According to r²SCAN, the V_Ba^{×} defect in NiLa2Ba2Te2O12 in #148 (38-site supercell) has a calculated width of the largest electronic gap close to EF of 1.523 eV and a calculated gap between the highest occupied and lowest unoccupied levels of 0.000 eV. At the HSE06 level, the (100) surface of Rb3NiO2 in P42/mnm (12.5 Å film) (remark: doubtful) shows a calculated energy band gap of 0.63 eV. At the r²SCAN level, the Ga_Zn defect in Zn2AgAu2Ca in #164 (1/12 substitution) shows a substitution energy of -0.17 eV. According to r²SCAN, Hf substituting for Y in Y6MoO12 in R-3 (1 in 12) has a total magnetic moment per cell of 1 μ_B. According to HSEsol+SOC, ordered In0.5Al0.5P0.5Sb0.5(11-20) in #160 (6.3 Å thick film) has a CBM depth below vacuum of 4.57 eV. According to HSE06+D3(BJ), an isolated sheet of ordered Zr0.5Ti0.5SSe in #10 (1 ML) has a calculated energy band gap of 0.59 eV. At the r²SCAN level, the S_Se defect in ordered Ta0.5Nb0.5Se4 in #89 (dopant: S, 12.5%) shows a lattice parameter a of 5.911 Å, a lattice parameter c of 6.414 Å, a ⟨d⟩ from the doped site to its 3 NNs of 2.515 Å and a relative variation of the volume per atom of -2.206 %. At the vdW-DF2 level, Zn2Ni6Ge(10-10) in #189 (17.6 Å thick film) shows a density of states within about 0.2 eV of the Fermi energy of 0.772 states/eV per atom. At the r²SCAN level, a neutral Cd interstitial in Mg3Cd3STe5 in P3m1 (48-atom cell) shows a greatest distance moved by any host atom of 0.861 Å. At the HSE06 level, Sn2LaLi(100) in #63 (11.3 Å thick film) shows a density of states within about 0.2 eV of the Fermi energy of 0.346 states/eV per atom. According to r²SCAN, the Hf_Y defect (14-fold site) in Y3CTe in #63 (1/18 substitution) has a density of states within about 0.4 eV of the Fermi energy of 0.635 states/eV per atom. According to r²SCAN, ZrAu in P4/nmm has a ΔEf of -0.61 eV per atom.